Simulation summary

At the r²SCAN+D3(BJ)-ATM level, an Ir_Si center in chalcopyrite ZnSiAs₂ (substituted fraction x = 1/8) (remark: doubtful: it includes the strain energy of another functional's geometry) shows a substitutional energy of 1.6 eV.
According to AM05, a S_N center in tetragonal MgGeN₂ (I4̄2d) (substituted fraction x = 1/20) (remark: doubtful: it includes the strain energy of another functional's geometry) has a substitutional energy of 2.3 eV.